Computed values

[r2SCAN] GaAl2As3, (100) slab, slab thickness ca. 8 Å, Miller indices {110} referred to the underlying cubic lattice: ionization energy = 5.53 eV
[LDA] AlYO3 in P3m1, (11-20) facet, film 5.0 angstroms in thickness: ionization energy = 6.38 eV
[PBEsol] CaF2, (111) film, about 9 Å thick: ionization energy = 8.05 eV
[PBE+D3(BJ)] B3N2P in Cm, (010) surface, 5.3 Å film: ionization energy = 5.35 eV
[r²SCAN+rVV10] BiSbTe3 in R3m, isolated sheet, 2-layer-thick film (remark: doubtful): ionization energy = 4.86 eV
[HSE06@PBE] delta-zinc(II) chloride, (010) facet, film 15.6 angstroms in thickness: ionization energy = 8.65 eV
[PBEsol] ilmenite magnesium metastannate, (0001) facet, film 18.8 angstroms in thickness: ionization energy = 6.18 eV
[PBE] Cd3SeTe2 in P3m1, (11-20) surface, 6.9 Å film: ionization energy = 5.40 eV
[HSE06] Al5P2As3 in I-4m2, (100) facet, film 5.9 angstroms in thickness: ionization energy = 5.88 eV
[PBE] InGaPAs in P3m1, (11-20) facet, film 4.1 angstroms in thickness: ionization energy = 5.51 eV
[PBEsol] monoclinic AlGaO3 in C2/m, (100) facet, film 20.9 angstroms in thickness: ionization energy = 6.99 eV
[LDA] cubic KSF in Fm-3m, (110) facet, film 5.7 angstroms in thickness: ionization energy = 8.33 eV
[PBE] Bi2Sb2SeTe5, sheet (remark: doubtful): ionization energy = 4.98 eV
[HSE06@PBE] ilmenite-type magnesium metagermanate, (11-20) facet, film 9.8 angstroms in thickness: ionization energy = 8.30 eV
[PBEsol] SnGeSi in C2/m, (100) surface, 18.6 Å film, hydrogen-capped: ionization energy = 4.31 eV
[r2SCAN] In3GaAlP5 in R3m, (11-20) surface, 4.0 Å film: ionization energy = 5.83 eV
[PBE] Hg4ZnTe5 in I-4m2, (100) facet, film 4.6 angstroms in thickness: ionization energy = 5.08 eV
[PBE] Sc2GaAl3N6 in C2/m, (100) surface, 9.1 Å film: ionization energy = 3.86 eV
[r2SCAN] TaNbO5 in P21/m, (010) surface, 3.8 Å film: ionization energy = 7.03 eV
[optB88-vdW] akimotoite (magnesium metasilicate), (11-20) facet, film 7.1 angstroms in thickness: ionization energy = 7.07 eV
[PBE] PbSbO2Br in I4mm, (100) facet, film 5.9 angstroms in thickness: ionization energy = 5.24 eV
[PBEsol+D3] silicon(IV) sulfide in P21/c, isolated sheet, 1 monolayer: ionization energy = 6.48 eV
[LDA] moganite (silicon(IV) oxide), (001) facet, film 13.7 angstroms in thickness: ionization energy = 7.07 eV; vs expt.: SiO2 (amorphous): ionisation energy 9.4 eV
[PBEsol] KCaCO3F in P-6m2, (11-20) facet, film 12.7 angstroms in thickness: ionization energy = 5.80 eV